Computed values

Calculations on water attack on cluster-modeled SiO2 (Si(OSiH3)(OH)2-OSiH3) with Si-O bond rupture in aqueous solution (microsolvated by 3 additional waters, in pure water, associative channel) with ωB97M-V/SMD//B3LYP-D4 (remark: this method missed its lab check) yield an electronic energy ΔE of the third reaction intermediate (adduct) measured from the separated reactants of 13.1 kJ/mol, an electronic energy of the fourth saddle point (Si–O dissociation step) relative to the separated-reactant asymptote of 16.7 kJ/mol and an electronic energy of the post-reaction complex with respect to the separated reactants of -26.8 kJ/mol. With ωB97M-V/SMD//B3LYP-D4, we obtain for the aqueous cleavage of the Si-N bond of SiF3-N(SiH3)2 (a cluster model of silicon nitride) by acid hydrolysis with H3O⁺ (3 further explicit waters, etchant at 1 mol/L, associative path) (remark: this method missed its lab check) an electronic energy ΔE of the third reaction intermediate (adduct) measured from the separated reactants of -46.5 kJ/mol, an electronic energy of the fourth saddle point (Si–N dissociation step) relative to the separated-reactant asymptote of -27.8 kJ/mol and an electronic energy of the post-reaction complex with respect to the separated reactants of -59.5 kJ/mol. With ωB97M-V/SMD//B3LYP-D4, we obtain for the Si-N cleavage reaction in the SiN_x wet etch by aqueous HF (model cluster Si(NH2)3-NHSi(NH2)3) (3 extra explicit H2O, [etchant] = 1 M, associative pathway) (remark: this method missed its lab check) an electronic energy ΔE of the third reaction intermediate (adduct) measured from the separated reactants of -94.8 kJ/mol, an electronic energy of the fourth saddle point (Si–N dissociation step) relative to the separated-reactant asymptote of -82.4 kJ/mol and an electronic energy of the post-reaction complex with respect to the separated reactants of -153.2 kJ/mol. With ωB97M-V/SMD//B3LYP-D4, we obtain for Si–O bond cleavage in SiF3-OSiH3 (SiO2 cluster model) by HF with HCl in aqueous solution (3 more waters included explicitly, 1 mol dm⁻³ etchant with its components already associated, proceeds associatively) (remark: this method missed its lab check) an electronic energy ΔE of the third reaction intermediate (adduct) measured from the separated reactants of -62.2 kJ/mol, an electronic energy of the fourth transition state relative to the separated reactants (Si-O breaks and H transfer) of -32.8 kJ/mol and an electronic energy of the post-reaction complex with respect to the separated reactants of -47.3 kJ/mol. With ωB97M-V/SMD//B3LYP-D4, we obtain for water attack facilitated by H3PO4(aq) on the SiN_x model cluster Si(NH2)3-N(SiH3)2 with rupture of the Si–N bond (3 extra explicit H2O, [etchant] = 1 M, associative pathway) (remark: this method missed its lab check) an electronic energy ΔE of the third reaction intermediate (adduct) measured from the separated reactants of -124.7 kJ/mol, an electronic energy of the fourth transition state relative to the separated reactants (Si-O forms and H transfer) of -95.2 kJ/mol, a ΔE_elec of adduct IM4 relative to the isolated reactants of -173.6 kJ/mol, an electronic energy of the fifth transition state relative to the separated reactants (H transfer) of -132.1 kJ/mol, a ΔE_elec of the adduct Int5 relative to infinitely separated reactants of -146.8 kJ/mol and an electronic energy of the sixth transition state relative to the separated reactants (Si-N breaks) of -111.2 kJ/mol. With ωB97M-V/SMD//B3LYP-D4, we obtain for the aqueous cleavage of the Ge-O bond of GeCl(OH)2-OGeH3 (a cluster model of GeO2) by water (3 further explicit waters, in pure water, associative path) (remark: this method missed its lab check) an electronic energy ΔE of the third reaction intermediate (adduct) measured from the separated reactants of -43.3 kJ/mol, an electronic energy of the fourth saddle point (Ge–O dissociation step) relative to the separated-reactant asymptote of -23.9 kJ/mol and an electronic energy of the post-reaction complex with respect to the separated reactants of -33.9 kJ/mol. Calculations on the breaking of the silicon-silicon bond in SiH2(OH)-Si(OH)3 (a molecular model of silicon) by the HF2⁻ ion in water (3 extra explicit H2O, [etchant] = 1 M, associative pathway) with ωB97M-V/SMD//B3LYP-D4 (remark: this method missed its lab check) yield an electronic energy of the third intermediate relative to the separated reactants (with the bond broken and a new group on the center) of -22.5 kJ/mol, a TS4 electronic energy for the H-transfer step referenced to the reactants at infinite separation of -21.8 kJ/mol, an electronic energy of the fourth intermediate relative to the separated reactants (with the bond broken and a new group on the center) of -36.7 kJ/mol, an electronic energy of the fifth transition state relative to the separated reactants (2 H transfers) of -12.2 kJ/mol and an electronic energy of the post-reaction complex with respect to the separated reactants of -226.1 kJ/mol. With ωB97M-V/SMD//B3LYP-D4, we obtain for the aqueous cleavage of the Si-N bond of Si(NH2)F2-N(SiH3)2 (a cluster model of silicon nitride) by OH⁻ (3 further explicit waters, etchant at 1 mol/L, associative path) (remark: this method missed its lab check) an electronic energy ΔE of the third reaction intermediate (adduct) measured from the separated reactants of -150.4 kJ/mol, a TS4 electronic energy for the H-transfer step referenced to the reactants at infinite separation of -91.0 kJ/mol, a ΔE_elec of adduct IM4 relative to the isolated reactants of -94.5 kJ/mol, an E_el(TS5, Si–N cleavage) − E_el(separated reactants) of -85.1 kJ/mol and an electronic energy of the post-reaction complex with respect to the separated reactants of -157.1 kJ/mol. With ωB97M-V/SMD//B3LYP-D4, we obtain for the reaction of the F⁻ anion with the silicon nitride model compound Si(OH)3-NHSiH3 to break the Si–N bond under aqueous conditions (3 extra explicit H2O, [etchant] = 1 M, associative pathway) (remark: this method missed its lab check) an electronic energy ΔE of the third reaction intermediate (adduct) measured from the separated reactants of -32.9 kJ/mol, an electronic energy of the fourth saddle point (Si–N dissociation step) relative to the separated-reactant asymptote of -29.0 kJ/mol and an electronic energy of the post-reaction complex with respect to the separated reactants of -70.6 kJ/mol. With ωB97M-V/SMD//B3LYP-D4, we obtain for the silicon nitride wet-etch step in which aqueous F⁻ with NH4⁺ breaks the Si-N bond of the model cluster SiF3-NHSiH3 (3 more waters included explicitly, 1 mol dm⁻³ etchant with its components already associated, proceeds associatively) (remark: this method missed its lab check) an electronic energy ΔE of the third reaction intermediate (adduct) measured from the separated reactants of -97.7 kJ/mol, an electronic energy of the fourth transition state relative to the separated reactants (2 H transfers) of -84.4 kJ/mol, a ΔE_elec of adduct IM4 relative to the isolated reactants of -134.7 kJ/mol, an E_el(TS5, Si–N cleavage) − E_el(separated reactants) of -102.2 kJ/mol and an electronic energy of the post-reaction complex with respect to the separated reactants of -117.7 kJ/mol. With ωB97M-V/SMD//B3LYP-D4, we obtain for water attack on cluster-modeled SiO2 (Si(OSiH3)2F-OSiH3) with Si-O bond rupture in aqueous solution (microsolvated by 3 additional waters, in pure water, associative channel) (remark: this method missed its lab check) an electronic energy ΔE of the third reaction intermediate (adduct) measured from the separated reactants of -9.5 kJ/mol, an electronic energy of the fourth saddle point (Si–O dissociation step) relative to the separated-reactant asymptote of -6.9 kJ/mol and an electronic energy of the post-reaction complex with respect to the separated reactants of -26.9 kJ/mol. Calculations on hydrolytic cleavage of the silicon–oxygen bond of the SiO2 model compound SiF3-OSi(OH)3 facilitated by aqueous NH3 (3 extra explicit H2O, [etchant] = 1 M, associative pathway) with ωB97M-V/SMD//B3LYP-D4 (remark: this method missed its lab check) yield an electronic energy ΔE of the third reaction intermediate (adduct) measured from the separated reactants of -115.6 kJ/mol, an electronic energy of the fourth transition state relative to the separated reactants (3 H transfers) of -70.5 kJ/mol, a ΔE_elec of adduct IM4 relative to the isolated reactants of -84.9 kJ/mol, an E_el(TS5, Si–O cleavage) − E_el(separated reactants) of -80.8 kJ/mol and an electronic energy of the post-reaction complex with respect to the separated reactants of -126.1 kJ/mol. With ωB97M-V/SMD//B3LYP-D4, we obtain for In-As cleavage by aqueous acetic acid in an In(OH)2(H2O)-AsH2 cluster representing InAs (3 additional explicit H₂O, etchant at 1 mol L⁻¹, path starting with binding of the new group at the metal center) (remark: this method missed its lab check; includes the metal's uptake of water; the metal may hold too few waters) an electronic energy of the third intermediate relative to the separated reactants (with the bond whole and a new group other than water on the metal) of -52.2 kJ/mol and an electronic energy of the post-reaction complex with respect to the separated reactants of -56.6 kJ/mol. With ωB97M-V/SMD//B3LYP-D4, we obtain for H3PO4-induced Si–N scission of Si(OSiH3)(NH2)2-NHSiH3 (SiON cluster model) in water (3 extra explicit H2O, [etchant] = 1 M, associative pathway) (remark: this method missed its lab check) an electronic energy ΔE of the third reaction intermediate (adduct) measured from the separated reactants of -128.2 kJ/mol, a TS4 electronic energy for the H-transfer step referenced to the reactants at infinite separation of -104.2 kJ/mol, a ΔE_elec of adduct IM4 relative to the isolated reactants of -156.7 kJ/mol, an E_el(TS5, Si–N cleavage) − E_el(separated reactants) of -111.1 kJ/mol and an electronic energy of the post-reaction complex with respect to the separated reactants of -107.2 kJ/mol. Calculations on water attack facilitated by H3PO4(aq) on the SiN_x model cluster Si(NH2)(OH)2-N(SiH3)2 with rupture of the Si–N bond (3 extra explicit H2O, [etchant] = 1 M, associative pathway) with ωB97M-V/SMD//B3LYP-D4 (remark: this method missed its lab check) yield an electronic energy ΔE of the third reaction intermediate (adduct) measured from the separated reactants of -98.0 kJ/mol, an electronic energy of the fourth saddle point (Si–N dissociation step) relative to the separated-reactant asymptote of -85.8 kJ/mol and an electronic energy of the post-reaction complex with respect to the separated reactants of -97.6 kJ/mol. Calculations on Si–O bond cleavage in SiF3-OSi(OH)3 (SiO2 cluster model) by HF with H3PO4 in aqueous solution (3 more waters included explicitly, 1 mol dm⁻³ etchant with its components already associated, proceeds associatively) with ωB97M-V/SMD//B3LYP-D4 (remark: this method missed its lab check) yield an electronic energy ΔE of the third reaction intermediate (adduct) measured from the separated reactants of -73.1 kJ/mol, a TS4 electronic energy for the H-transfer step referenced to the reactants at infinite separation of -56.8 kJ/mol, a ΔE_elec of adduct IM4 relative to the isolated reactants of -61.4 kJ/mol, an E_el(TS5, Si–O cleavage) − E_el(separated reactants) of -57.6 kJ/mol and an electronic energy of the post-reaction complex with respect to the separated reactants of -66.0 kJ/mol.